{"formula": "Al4 Co2 Pt1 Ru1", "sg": "R3̄m, no. 166", "case": "(112̄0) facet, d_slab = 10.3 Å", "xc": "r2SCAN", "computed electronic band gap [eV]": 0.00}
{"formula": "Pt1 S4 Sn1", "sg": "C2/m, no. 12", "xc": "HSE06", "computed electronic band gap [eV]": 1.79}
{"formula": "Mo2 Nb1 Se6", "sg": "Cm, no. 8", "case": "two-dimensional crystal, 2L", "xc": "HSE06+D3(BJ)", "computed electronic band gap [eV]": 0.00}
{"formula": "C2 Ge5 Si1 Sn2", "sg": "Cm, no. 8", "xc": "BLYP", "computed electronic band gap [eV]": 0.00}
{"formula": "Se2 Te1 Zr3", "sg": "R32, no. 155", "xc": "HSE06", "computed electronic band gap [eV]": 0.00}
{"formula": "Ca2Rh", "sg": "Fm-3m", "case": "(111) surface, 7.9 Å film", "xc": "HSE06", "computed electronic band gap [eV]": 0.00}
{"formula": "Ag1 Pt1 Y1", "sg": "Cmcm, no. 63", "case": "(010) facet, d_slab = 4.8 Å", "xc": "rev-vdW-DF2", "computed electronic band gap [eV]": 0.00}
{"formula": "matlockite-type BaFI", "sg": "P4/nmm, no. 129", "xc": "HSE06", "computed electronic band gap [eV]": 4.91}